DFT results

| formula | space group | system | method | result |
|---|---|---|---|---|
| Ag4NCl | P-6m2 | on the lattice of Na4NCl | rev-vdW-DF2 | mean nearest-neighbour distance 2.590 Å; mean distance between the Ag site and its first-shell neighbors 2.748 Å |
| cubic Pb₂TiRuO₆ | Fm-3m, No. 225 | in the Ba₂TiRuO₆ lattice | PBE | mean nearest-neighbour distance 2.174 Å; mean distance between the lead site and the 12 closest atoms 2.844 Å |
| VReS4 | - | sheet, +2% biaxial strain in its plane | r2SCAN | mean nearest-neighbour distance 2.363 Å; distance between the outermost atomic planes 2.994 Å; minimum first-shell distance around V 2.355 Å; largest V–ligand distance in the first coordination shell 2.364 Å |
| SrLa2HfO6 | P21/c | +1.2% shear strain between [001] and [010] | LDA | mean nearest-neighbour distance 2.151 Å; minimum first-shell distance around Hf 2.039 Å; largest Hf–ligand distance in the first coordination shell 2.093 Å |